Formula & Symmetry & System & Method & Remark & Result \\
\hline
(100)-oriented marcasite iron disulphide surface & - & 8.8 Å thin film & DFT (r2SCAN) & - & mean distance to the nearest neighbour 2.142 Å; distance between the film's outermost nuclei 8.343 Å; shortest distance between two atoms 2.100 Å \\
Au$_{2}$RbCs$_{3}$P$_{2}$ & Pm & - & DFT (r2SCAN) & - & lattice constant a 6.508 Å; lattice constant b 6.660 Å; lattice constant c 6.746 Å \\
orthorhombic tungsten titanium molybdenum selenide W2TiMoSe8 & Pmm2 & P-on-Se substitution (P_Se) (next to 1 Ti and 2 W), 1 in 16 & rVV10 & doubtful: the average over energy may be far from the value at the Fermi level itself, and can even change the other way & density of states within about 0.4 eV of the Fermi level 0.381 states/eV per atom \\
silver tricyanomethanide & Ima2 & indium replacing silver, site fraction 1/4 & rVV10 & - & lattice constant a 7.906 Å; lattice constant b 10.22 Å; lattice constant c 6.475 Å; mean distance from the doped site to its 3 nearest neighbours 2.755 Å; change in volume per atom 6.412 % \\
(110)-oriented CuScSrSSe$_{2}$ surface & Cmcm & 7.5 Å thin film & DFT-PBEsol & - & electron affinity 3.44 eV \\
GaNi$_{2}$AgF$_{8}$ & Cmmm & neutral vacant nickel site, supercell of 24 atoms & DFT (r2SCAN) & - & mean outward shift of the defect site's first shell of neighbours 0.216 Å; largest shift of a host atom 0.352 Å \\
Al$_{2}$Cu$_{4}$TiSc & P4/mmm & neutral vacant scandium site, 32-atom supercell, elemental reference states & PET-OMAD-S (machine-learned potential) & - & formation energy 2.41 eV \\
Th$_{3}$Sb$_{4}$ & I$\bar{4}$3d & tellurium replacing antimony, site fraction 1/16 & DFT (r2SCAN) & doubtful & substitution energy -0.45 eV \\
tetragonal barium copper chromium arsenide BaCuCrAs2 (100) & I-4m2 & 6.1 Å film & WC & - & calculated band gap 0.00 eV \\
AlHfSr$_{2}$O$_{6}$ & Fm$\bar{3}$m & neutral vacant hafnium site, supercell of 40 atoms & DFT-PBEsol & - & density of states within about 0.4 eV of the Fermi level 0.815 states/eV per atom \\
PtIrEu & Imma & - & DFT (r2SCAN) & - & net magnetic moment 2.21 μB/atom \\
Ca2W2N5 & C2/m & (001) surface, 11.4 Å film & hybrid DFT (HSE06) & - & calculated band gap 0.00 eV \\
RhRuZrMg & P4mm & neutral zirconium on the rhodium site, supercell of 32 atoms & DFT (r2SCAN) & - & density of states within about 0.4 eV of the Fermi level 0.407 states/eV per atom \\
(10$\bar{1}$0)-oriented Al$_{3}$AgSc$_{3}$Ge$_{2}$ surface & P$\bar{6}$2m & 17.5 Å thin film & DFT (r2SCAN) & - & surface energy 1.17 J/m2 \\
(101)-oriented ZnBaSe$_{2}$ surface & P4$_{2}$/m & 12.8 Å thin film & DFT (LDA) & doubtful: it includes the strain energy of another functional's geometry & surface energy 0.48 J/m2 \\
Sr2Au3Ag & Cm & neutral Ag vacancy, 24-atom cell, from the pure elements & PET-OMat-S (machine-learned potential) & - & formation energy 0.43 eV \\
ZnAu$_{4}$Ba$_{2}$Ge$_{3}$ & P$\bar{4}$m2 & neutral vacant gold site (site 1 of 3), 30-atom supercell, elemental reference states & PET-OMAD-S (machine-learned potential) & - & formation energy 0.93 eV \\
Mo$_{2}$V$_{3}$ & R$\bar{3}$m & - & r²SCAN+SOC & - & calculated band gap 0.00 eV \\
(010)-oriented ordered GaAs$_{0.5}$Sb$_{0.5}$ surface & Pmn2$_{1}$ & 16.7 Å thin film & hybrid DFT (HSE06) & - & electron affinity 4.07 eV \\
Mo$_{4}$Nb$_{3}$Ti & Pmmm & - & hybrid DFT (HSE06) & - & density of states within about 0.4 eV of the Fermi level 0.800 states/eV per atom \\
KNaTl2O2 & Cm & - & SOGGA & - & mean electron effective mass 0.40 m_e \\
Pt$_{2}$TiHfSe$_{8}$ & P2/m & neutral vacant selenium site (site 2 of 4), 24-atom supercell, elemental reference states & MACE-MPA-0 (machine-learned potential) & doubtful: it includes the strain energy of another functional's geometry & formation energy 1.64 eV \\
monoclinic HfO2 & P21/c & Br substituting for O (3-fold site), 1 in 16 & DFT (r2SCAN) & - & net spin moment of the cell 1 μB; largest spin moment on one atom 0.189 μB \\
Ra$_{3}$BaTe$_{4}$ & Pm$\bar{3}$m & - & HSEsol+SOC & - & bulk modulus 31 GPa \\